Simulation summary

Within transition-state theory on r2SCAN+rVV10, the etch step (*Si)2(*SiH)Si(OH) + H2O(g) + H2O(g) → (*Si)2Si(OH)2 + *SiH2 + H2O(g) (H2O breaking the Si-Si dimer bond, with a second H2O as the proton's relay) on Si(100)-(2×1):H with one H on each dimer atom (1.18 nm^2 surface supercell) (remark: this method missed its lab check on barriers) is found to have a log10 of the rate constant (s⁻¹) from the adsorbed state at 25 °C of -8.5, a log10 of the rate constant (s⁻¹) from the adsorbed state at 250 °C of -0.1 and a log10 of the rate constant (s⁻¹) from the adsorbed state at 600 °C of 4.3.
Within DFT-r2SCAN, InGaZnO4 (R3m) containing 3.1×10²¹ cm⁻³ of Lu_In defects (25% of In sites) (gallium and zinc occupying different crystal layers, neutral dopant superlattice, r2SCAN cell parameters of the undoped host, SOC excluded) (remark: not checked against measurements) is found to have a doping-induced valence band edge shift (aligned at the host cores) of -0.017 eV, a VBM spectral weight of 99 %, a VBM weight on Lu of 0.2 %, a ΔEC on doping (host-core aligned) of 0.264 eV, a spectral weight retained by the conduction band edge of 95 % and a Lu character at the bottom of the conduction band of 2.7 %.
Within DFT-r2SCAN, an O atom (bonded to 2 In and 1 Zn; 3.57 Å from the defect) at interstitial H (charge -1; as a hydroxyl; nearest metals Ga at 2.5 Å, Zn at 2.6 Å, Ga at 2.6 Å, In at 2.8 Å and Ga at 3.0 Å) in amorphous InGaZnO4 quenched at 270 K/ps (remark: not checked against measurements; a learned potential made the glass; metals trap two of the electrons, and in HSE06 such forms are almost never as stable as charge +1; includes a lasting rearrangement of the glass; without the cell's charged background, about 0.2 eV higher per unit of positive charge; with the core hole its sign may differ) is found to have an initial-state ΔBE(O 1s) vs. the O mean in the defect-free film of -0.56 eV and an initial-state O 1s core-level shift (CLS) from the same atom's binding energy in the pristine structure of -0.21 eV.
Within r2SCAN + Boltzmann transport, trigonal Cu2Al3 [P-3m1] (remark: this method missed its lab check) is found to have a ρa(373 K), phonon-limited of 8.03 μΩ·cm, a c-axis phonon-limited resistivity at 373 K of 9.90 μΩ·cm and a phonon-limited electrical resistivity at 373 K, averaged over directions of 8.57 μΩ·cm.
an adlayer of atomic F on Si-terminated NbSi2(10-12) (1.53 nm² cell) was studied in RPBE//rev-vdW-DF2 (remark: not checked against measurements; the surface itself rearranges; may be far too high, as forms that rebuild the surface were set aside), where its E_form per adsorbate (mean, 16.3 nm⁻², F2(g) reference) equals -3.52 eV, its E_form per adsorbate (mean, 17.6 nm⁻², F2(g) reference) equals -3.51 eV and its E_form per adsorbate (mean, 19.6 nm⁻², F2(g) reference) equals -3.41 eV.
An In atom (bonded to 5 O; to 6 O without the defect; 3.75 Å from the defect) at an O vacancy holding two H (charge 0; as two H on metals; the missing O was bonded to 3 In and 1 Ga; nearest metals Ga at 1.8 Å, In at 2.3 Å, In at 2.7 Å, In at 2.7 Å and In at 3.4 Å) in amorphous In-Ga-Zn-O (In:Ga:Zn = 3:1:1) was studied in LAK on r2SCAN geometries (remark: such values missed their lab check, which had only other elements; a learned potential made the glass), where its ¹¹⁵In NMR quadrupolar coupling parameter C_Q equals 209 MHz.
Within DFT-r2SCAN, interstitial H in bixbyite In2O3 [Ia-3] (charge +1, C1 symmetry, atom: the defect's H, with 1 O as neighbours) is found to have an ωE (stiffest axis, all other atoms clamped) of 3194 cm⁻¹, an Einstein-oscillator wavenumber ν̃_E for one atom vibrating along its second-stiffest axis in an otherwise rigid lattice of 1022 cm⁻¹ and a lowest principal Einstein frequency of the atom with the rest of the lattice held fixed of 857 cm⁻¹.
trigonal Ti6O [P-31c] was studied in rev-vdW-DF2 (remark: not checked against measurements), where its ΔfG at T = 200 °C, harmonic, referenced to Ti(s) + O2(g) at p(O2) = 1 bar equals -0.791 eV per atom, its ΔfG at T = 300 °C, harmonic, referenced to Ti(s) + O2(g) at p(O2) = 1 bar equals -0.774 eV per atom and its ΔfG at T = 400 °C, harmonic, referenced to Ti(s) + O2(g) at p(O2) = 1 bar equals -0.757 eV per atom.
A Zn atom (bonded to 5 O; 3.61 Å from the defect) at an O vacancy holding two H (charge 0; as two H on metals; the missing O was bonded to 2 In, 1 Ga and 1 Zn; nearest metals In at 1.6 Å, Ga at 1.8 Å, Zn at 2.7 Å, In at 3.3 Å and Ga at 3.8 Å) in amorphous In-Ga-Zn oxide (In:Ga:Zn = 1:3:2) was studied in HSE06 on r2SCAN geometries (remark: such values missed their lab check; a learned potential made the glass; the structure isn't a minimum in HSE06; includes a lasting rearrangement of the glass), where its zinc-67 quadrupolar coupling C_Q equals 10.2 MHz.
Se(N) in beta-silicon nitride [P63/m] (N site in a shell of 3 Si, mean radius 1.73 Å, charge states +2 and +1 with net moments of 1 μB and 0 μB respectively, the +1 state being metastable) was studied in DD-r2SCAN (remark: such values missed their lab check), where its relaxation energy in charge state +2, from the equilibrium geometry of charge state +1 equals 0.75 eV, its Huang–Rhys S of the final charge state +2 after a vertical transition at the geometry of charge state +1 equals 11, its 1D effective phonon energy ħΩ, charge +2, +2/+1 CCD equals 56 meV, its relaxation energy in charge state +1, from the equilibrium geometry of charge state +2 equals 0.87 eV, its Huang–Rhys S of the final charge state +1 after a vertical transition at the geometry of charge state +2 equals 13 and its 1D effective phonon energy ħΩ, charge +1, +2/+1 CCD equals 61 meV.
the aqueous-phase germanium–silicon bond oxidation of Ge(OSiH3)3-SiH3 (a model cluster for SiGe covered by its native oxide) with peracetic acid as the oxidizer (stepwise oxidative pathway, 1 M etchant, 3 added explicit waters) was studied in ωB97M-V/SMD//B3LYP-D4 (remark: this method missed its lab check), where its ΔE_elec of the reactant complex vs. separated reactants equals -45.6 kJ mol⁻¹, its electronic energy of the first intermediate relative to the separated reactants (with the bond whole) equals -41.7 kJ/mol, its relative electronic energy of transition state 2 (Ge-Si scission and H transfer, separated reactants as zero) equals -33.0 kJ mol⁻¹, its electronic energy of the second intermediate relative to the separated reactants (with the bond broken and nothing in its place) equals -72.6 kJ/mol, its electronic energy of the third transition state relative to the separated reactants (2 Ge-O bonds form and O-O breaks) equals -12.2 kJ/mol and its electronic energy of the product complex relative to the isolated reactants equals -493.1 kJ mol⁻¹.
Within DD-PBE0 on r2SCAN geometries, an extra Ru atom in amorphous Al2SiO5 (charge +3, Fermi level at mid-gap, mean over cells' lowest sites) (remark: not checked against measurements; a learned potential made the glass) is found to have an insertion energy relative to an isolated Ru atom of -1.06 eV.
antiperovskite Y3TlC (r2SCAN-relaxed structure) was studied in r2SCAN + spin-orbit coupling + Boltzmann transport with a constant relaxation time (remark: the same calculation in r2SCAN missed its lab check on Hall coefficients for a constant mean free path; its Fermi surface is small, so slight doping could change this greatly), where its ordinary Hall coefficient for ωcτ ≪ 1 at 295 K (RH < 0 for electrons) equals -285 ×10⁻¹⁰ m³/C.
Within ωB97X-D3(BJ), gaseous InH(NH3)⁻ (doublet, in loosely held pieces, anion of: amminehydridoindium) is found to have a net Hirshfeld charge on the In atom of -0.66 e and a Hirshfeld spin density on In of 0.93.
the gas-phase reaction Ti(CH3)2Cp2 → Ti(CH2)Cp2 + CH4 was studied in ωB97M-V//PBE0-D3(BJ) (remark: this method missed its lab check on main-group barriers; unsure, as CCSD(T) disagrees), where its ΔH‡(298 K), single step equals 140.8 kJ mol⁻¹.
Within HSE06 on r2SCAN+rVV10 geometries, a free-standing (112) slab of tetragonal (P42/nmc) HfO2 with 8 cation layers (reference cell for hkl: 3.6 × 3.6 × 5.2 Å, adsorbate loading per face: 1 HF per 36 Å²) (remark: not checked against measurements; it may have no barrier to the lower form; only metastable) is found to have a surface energy σ (mean of both faces, relative to the crystal and free HF at 0 K) of 0.34 J m-2, an E − E_ref (ref.: bulk monoclinic P21/c with isolated HF at 0 K) of 252.0 meV per cation and an adsorption energy per HF relative to the bare film (negative if favorable) of -3.052 eV.